First-principles data

compound, symmetry, system, functional, volume per atom [Å³/atom]
Nb3WMo3, "Fmm2, #42", uniaxial [010] strain of -0.75%, r²SCAN, 16.6
C6Cl6, P21/c, -0.5% biaxial strain in the (100) plane, r²SCAN+D3(BJ), 18.2